DFT results

formula & symmetry & case & functional & remark & substitution energy [eV] \\
\hline
CsCl-type RuSi & Pm-3m, No. 221 & Li replacing Ru (Li(Ru)), site fraction 1/16 & PET-OMAD-S (machine-learned potential) & - & 1.50 \\
ordered ScAs0.25Sb0.75 & Cmmm, No. 65 & Ge replacing As (Ge(As)), site fraction 1/4 & SOGGA & doubtful: it includes the strain energy of another functional's geometry & 1.37 \\
B11 TiAu & P4/nmm, No. 129 & Mo replacing Au (Mo(Au)), site fraction 1/16 & PET-OMat-S (machine-learned potential) & - & 1.85 \\
MoP & P3m1 & Cu substituting for Mo, 1 in 18 & AM05 & doubtful: it includes the strain energy of another functional's geometry & 2.59 \\
Li2Ta2Se3S & P3m1 & Cl substituting for Se (site 3 of 3), 1 in 12 & LDA & doubtful: it includes the strain energy of another functional's geometry & 1.01 \\
Ca2Zn3InGa4 & C222 & Hf substituting for Ca, 1 in 6 & r2SCAN+SOC & doubtful: it includes the strain energy of another functional's geometry & 1.78 \\
YInO3 & P6_3cm, No. 185 & Si replacing In (Si(In)), site fraction 1/6 & GGA-PBEsol & doubtful: the cell isn't fully relaxed & -2.00 \\
Mg2PN3 & Cmc2_1, No. 36 & Fe replacing P (Fe(P)), site fraction 1/6 & r2SCAN+rVV10 & - & 4.69 \\
Cu2MnSiSe4 & I-42m & Sb substituting for Si, 1 in 4 & r2SCAN+rVV10 & - & 1.56 \\
Cd5ZnTe6 & I222, No. 23 & Se replacing Te (Se(Te)) (next to 3 Cd and 1 Zn), site fraction 1/12 & HSE06 & doubtful: it includes the strain energy of another functional's geometry & -0.26 \\
CsCdInP2 & C2/m & S substituting for P (3-fold site), 1 in 12 & r²SCAN & - & -0.69 \\
tetragonal Zn2TiO4 & - & Si replacing Zn (Si(Zn)) (6-fold site), site fraction 1/8 & HSE06 & doubtful: it includes the strain energy of another functional's geometry & -1.32 \\
rock-salt TaC & Fm-3m & Ti substituting for Ta, 1 in 27 & GGA-PBEsol & - & -0.90 \\
Cd2HfSnO6 & R3, No. 146 & In replacing Sn (In(Sn)), site fraction 1/4 & optPBE-vdW & doubtful: it includes the strain energy of another functional's geometry & 2.22 \\
NiAs-type SnCu & - & Mg replacing Sn (Mg(Sn)), site fraction 1/16 & r2SCAN+D3(BJ)-ATM & - & -0.14 \\
Y5Sn3 & P6_3/mcm, No. 193 & Zn replacing Sn (Zn(Sn)), site fraction 1/12 & LDA & doubtful: it includes the strain energy of another functional's geometry & 1.93 \\
Ag2Al2SSe3 & C2, No. 5 & Te replacing S (Te(S)), site fraction 1/4 & SCAN+rVV10 & doubtful: it includes the strain energy of another functional's geometry & 1.35 \\
Ge3Sb2SeTe5 & P1 & Al substituting for Ge (site 2 of 3), 1 in 9 & r2SCAN+rVV10 & - & -0.45 \\
Cu2ZnGeTe4 & I-4 & Pd substituting for Cu (site 2 of 2), 1 in 8 & HSE06 & doubtful: it includes the strain energy of another functional's geometry & 0.38 \\
Y8Sb3Te4 & C2/m, No. 12 & P replacing Te (P(Te)) (site 3 of 3), site fraction 1/8 & HSE06 & - & -0.87 \\
Ba2Ta5O9 & P4/mmm, No. 123 & S replacing O (S(O)) (site 1 of 4), site fraction 1/18 & r²SCAN & doubtful: two programs disagree under PBEsol & 5.73 \\
NaGaTe2 & I-42d, No. 122 & I replacing Te (I(Te)), site fraction 1/16 & LDA & doubtful: it includes the strain energy of another functional's geometry & 0.03 \\
ordered Mg2.5Zn0.5In & C2/m, No. 12 & Pb replacing In (Pb(In)), site fraction 1/8 & r2SCAN+SOC & doubtful: it includes the strain energy of another functional's geometry & 0.24 \\
β-SeO2 & - & vanadium replacing Se (site 2 of 2), site fraction 1/8 & r2SCAN-L & doubtful: it includes the strain energy of another functional's geometry & -4.75 \\
ScIn3Al4N8 & P3m1 & Pb substituting for In (site 3 of 3), 1 in 9 & LDA & doubtful: it includes the strain energy of another functional's geometry & 2.29 \\
Ba2BiTaO6 & R-3, No. 148 & Sr replacing Ba (Sr(Ba)), site fraction 1/8 & r2SCAN+D3(BJ) & - & 0.14 \\
In4NPAs2 & P-42m, No. 111 & Si replacing As (Si(As)), site fraction 1/8 & r2SCAN+SOC & - & 1.77 \\
AuAg2Sn & P4/mmm, No. 123 & In replacing Sn (In(Sn)), site fraction 1/8 & HSE06 & doubtful: it includes the strain energy of another functional's geometry & -0.27 \\
Ga6AlAs4Sb3 & Cm, No. 8 & Se replacing Sb (Se(Sb)) (site 3 of 3), site fraction 1/9 & GGA-PBEsol & doubtful & -0.33 \\
In2Ga2AlSb5 & I-4m2, No. 119 & Zn replacing Ga (Zn(Ga)), site fraction 1/6 & r²SCAN & - & 0.49 \\
TaPtCuZn & F-43m, No. 216 & Fe replacing Pt (Fe(Pt)), site fraction 1/8 & PET-OMat-S (machine-learned potential) & - & 1.40 \\
Sr3MgP & Pm-3m, No. 221 & Sb replacing P (Sb(P)), site fraction 1/8 & r2SCAN+SOC & - & 1.07 \\